ZrBaSi3O9 in P-6c2, no. 188 (-3% (0001) biaxial strain) was studied in rigid-ion Morse (force field), where its strain energy E_s equals 12.60 meV per atom and its average in-plane stress (tensile positive) equals -4.697 GPa.